Computed values

* gas-phase reaction WOF4(AsH3) → WOF4 + AsH3: PBE0-D3(BJ) reactant W-As distance to the leaving group 3.076 Å, summed Wiberg-Mayer bond order to the departing ligand 0.19, relaxed force constant of the breaking bond 27 N/m, QTAIM charge of the leaving ligand in the reactant 0.11 e, electronic dissociation energy to unrelaxed fragments 51 kJ mol⁻¹